[hybrid DFT (HSE06)] beta-gallium(III) oxide, defect pair of a carbon-for-oxygen substitution and the lithium interstitial, in its lowest form at each charge (remark: its two charges lie on unlike sites or axes; not checked against measurements): (+1/-1) charge transition level above the VBM at -1.5% hydrostatic volume change = 3.359 eV, (+1/-1) charge transition level above the VBM at +1.5% hydrostatic volume change = 3.288 eV, CTL (+1/-1) referenced to the valence band edge, -2% in-plane biaxial strain on (001) = 3.223 eV, CTL (+1/-1) referenced to the valence band edge, +2% in-plane biaxial strain on (001) = 3.312 eV, (+1/-1) charge transition level above the VBM at -1% strain under uniaxial stress along [100] = 3.309 eV, (+1/-1) charge transition level above the VBM at +1% strain under uniaxial stress along [100] = 3.334 eV
[hybrid DFT (HSE06)] theta-aluminum oxide, defect pair of a fluorine-for-oxygen substitution and a nitrogen-for-oxygen substitution, in its lowest form at each charge (remark: not checked against measurements): (0/-2) charge transition level above the VBM at -1.5% hydrostatic volume change = 6.522 eV, (0/-2) charge transition level above the VBM at +1.5% hydrostatic volume change = 6.422 eV, CTL (0/-2) referenced to the valence band edge, -2% in-plane biaxial strain on (001) = 6.589 eV, (0/-2) charge transition level above the VBM at -1% strain under uniaxial stress along [100] = 6.493 eV, (0/-2) charge transition level above the VBM at +1% strain under uniaxial stress along [100] = 6.455 eV
[hybrid DFT (HSE06)] zinc blende silicon carbide, defect pair of an oxygen-for-carbon substitution and a phosphorus-for-silicon substitution, in its lowest form at each charge (remark: the pair may not be bound; not checked against measurements): (+2/+1) charge transition level above the VBM at -1.5% hydrostatic volume change = 1.037 eV, (+2/+1) charge transition level above the VBM at +1.5% hydrostatic volume change = 0.998 eV, defect level (+2/+1) above E_v with -2% biaxial strain in the (001) plane, in the energetically preferred orientation = 0.944 eV, defect level (+2/+1) above E_v with +2% biaxial strain in the (001) plane, in the energetically preferred orientation = 0.826 eV, thermodynamic transition level (+2/+1) relative to the valence band maximum, uniaxial stress along [110] giving -1% strain, energetically preferred orientation = 0.935 eV, thermodynamic transition level (+2/+1) relative to the valence band maximum, uniaxial stress along [110] giving +1% strain, energetically preferred orientation = 0.944 eV
[hybrid DFT (HSE06)] silicon, defect pair of a substitutional aluminum impurity and the oxygen interstitial, in its lowest form at each charge: (+1/-1) charge transition level above the VBM at -1.5% hydrostatic volume change = 0.291 eV, (+1/-1) charge transition level above the VBM at +1.5% hydrostatic volume change = 0.220 eV, thermodynamic transition level (+1/-1) relative to the valence band maximum, uniaxial stress along [110] giving -1% strain, energetically preferred orientation = 0.265 eV
[hybrid DFT (HSE06)] HfO2 (Pca21), C on O's site next to F on O's site, in its lowest form at each charge (remark: unreliable, as a carrier is only weakly bound; not checked against measurements): (-1/-3) charge transition level above the VBM at -1.5% hydrostatic volume change = 5.784 eV, (-1/-3) charge transition level above the VBM at +1.5% hydrostatic volume change = 5.682 eV, CTL (-1/-3) referenced to the valence band edge, -2% in-plane biaxial strain on (001) = 5.690 eV, CTL (-1/-3) referenced to the valence band edge, +2% in-plane biaxial strain on (001) = 5.711 eV, (-1/-3) charge transition level above the VBM at -1% strain under uniaxial stress along [100] = 5.716 eV, (-1/-3) charge transition level above the VBM at +1% strain under uniaxial stress along [100] = 5.743 eV
[hybrid DFT (HSE06)] β-silicon nitride, osmium-for-silicon substitution, in its lowest form at each charge (remark: the supercell may bias an open shell's anisotropy; not checked against measurements): (+1/0) charge transition level above the VBM at -1.5% hydrostatic volume change = 1.518 eV, (+1/0) charge transition level above the VBM at +1.5% hydrostatic volume change = 1.515 eV, CTL (+1/0) referenced to the valence band edge, -2% in-plane biaxial strain on (001) = 1.512 eV, CTL (+1/0) referenced to the valence band edge, +2% in-plane biaxial strain on (001) = 1.583 eV, thermodynamic transition level (+1/0) relative to the valence band maximum, uniaxial stress along [100] giving -1% strain, energetically preferred orientation = 1.519 eV, thermodynamic transition level (+1/0) relative to the valence band maximum, uniaxial stress along [100] giving +1% strain, energetically preferred orientation = 1.491 eV
[hybrid DFT (HSE06)] InGaZnO4 (P2/m), interstitial O, with its cations ordered, in its lowest form at each charge (remark: not checked against measurements): (0/-2) charge transition level above the VBM at -1.5% hydrostatic volume change = 2.778 eV, (0/-2) charge transition level above the VBM at +1.5% hydrostatic volume change = 2.851 eV, CTL (0/-2) referenced to the valence band edge, -2% in-plane biaxial strain on (001) = 3.036 eV, CTL (0/-2) referenced to the valence band edge, +2% in-plane biaxial strain on (001) = 2.544 eV, (0/-2) charge transition level above the VBM at -1% strain under uniaxial stress along [100] = 2.830 eV, (0/-2) charge transition level above the VBM at +1% strain under uniaxial stress along [100] = 2.805 eV
[hybrid DFT (HSE06)] gallium nitride, antimony-for-gallium substitution, in its lowest form at each charge (remark: not checked against measurements): (+1/0) charge transition level above the VBM at -1.5% hydrostatic volume change = 2.779 eV, (+1/0) charge transition level above the VBM at +1.5% hydrostatic volume change = 2.727 eV, CTL (+1/0) referenced to the valence band edge, -2% in-plane biaxial strain on (001) = 2.631 eV, CTL (+1/0) referenced to the valence band edge, +2% in-plane biaxial strain on (001) = 2.792 eV, (+1/0) charge transition level above the VBM at -1% strain under uniaxial stress along [100] = 2.695 eV, (+1/0) charge transition level above the VBM at +1% strain under uniaxial stress along [100] = 2.752 eV
[hybrid DFT (HSE06)] aluminum nitride, defect pair of a boron-for-aluminum substitution and a magnesium-for-aluminum substitution, in its lowest form at each charge (remark: its two charges lie on unlike sites or axes; not checked against measurements): (0/-1) charge transition level above the VBM at -1.5% hydrostatic volume change = 1.212 eV, (0/-1) charge transition level above the VBM at +1.5% hydrostatic volume change = 1.443 eV, CTL (0/-1) referenced to the valence band edge, -2% in-plane biaxial strain on (001) = 1.261 eV, CTL (0/-1) referenced to the valence band edge, +2% in-plane biaxial strain on (001) = 1.410 eV, thermodynamic transition level (0/-1) relative to the valence band maximum, uniaxial stress along [100] giving -1% strain, energetically preferred orientation = 1.370 eV, thermodynamic transition level (0/-1) relative to the valence band maximum, uniaxial stress along [100] giving +1% strain, energetically preferred orientation = 1.359 eV
[hybrid DFT (HSE06)] α-quartz SiO2 (P3221), C on Si's site next to a vacancy of O, in its lowest form at each charge (remark: the supercell may bias an open shell's anisotropy; depends on the cell's size; not checked against measurements): (-1/-2) charge transition level above the VBM at -1.5% hydrostatic volume change = 7.477 eV, (-1/-2) charge transition level above the VBM at +1.5% hydrostatic volume change = 7.353 eV, CTL (-1/-2) referenced to the valence band edge, -2% in-plane biaxial strain on (001) = 7.423 eV, CTL (-1/-2) referenced to the valence band edge, +2% in-plane biaxial strain on (001) = 7.340 eV, thermodynamic transition level (-1/-2) relative to the valence band maximum, uniaxial stress along [100] giving -1% strain, energetically preferred orientation = 7.423 eV, thermodynamic transition level (-1/-2) relative to the valence band maximum, uniaxial stress along [100] giving +1% strain, energetically preferred orientation = 7.443 eV